DFT results

formula, system, theory, result
α-diarsenic triselenide, "Sb_Se, on the 4e site with 2 As neighbours at a mean 2.45 Å", DD-RSH-CAM, "distance from the Sb atom to its nearest neighbour, Se (charge +3) 2.66 Å; displacement of the Sb atom from the lattice site (charge +3) 1.89 Å; distance from the Sb atom to its nearest neighbour, As (charge +1) 2.73 Å; displacement of the Sb atom from the lattice site (charge +1) 0.58 Å; distance from the Sb atom to its nearest neighbour, As (charge 0) 2.68 Å; displacement of the Sb atom from the lattice site (charge 0) 0.28 Å"
sphalerite zinc monoselenide, Sb_Zn, DD-RSH-CAM, "distance from the Sb atom to its nearest neighbour, Se (charge 0) 2.67 Å; displacement of the Sb atom from the lattice site (charge 0) 0.94 Å; distance from the Sb atom to its nearest neighbour, Se (charge -1) 2.71 Å; displacement of the Sb atom from the lattice site (charge -1) 1.05 Å"